DFT results

Formula	System	Theory	Remark	Isotropic hyperfine constant a(²⁹Si) [MHz]	²⁹Si anisotropic HFCC A_aniso (A∥ = A_iso + 2A_aniso) [MHz]
4H-carborundum	titanium substituting for silicon paired with an interstitial nitrogen atom, 4H polytype, charge 0, spin 1/2, on the quasi-cubic site of Si, about Cs symmetry, nucleus: Si with 4 C at 1.85 to 1.90 Å, 4.14 Å from the atom with the most spin, mean of 2 alike	PBEsol on HSE06 geometries	the isotropic part lacks core polarization	-9.94	-1.55
elemental silicon-I	interstitial copper atom, charge 0, spin 1/2, about Td symmetry, nucleus: Si with 4 Si at 2.36 Å, 7.09 Å from the atom with the most spin, mean of 4 alike	r2SCAN on HSE06 geometries	probably depends on the cell's size; rough, as it's sensitive to the k-mesh; the isotropic part lacks core polarization	-6.23	-0.08